Ni-Au-In compound Ni3AuIn8 (space group Pm-3m, No. 221) / r2SCAN meta-GGA (remark: doubtful) / mixing enthalpy with respect to Fm-3m AuIn2 and Fm-3m NiIn2 6.294 meV per atom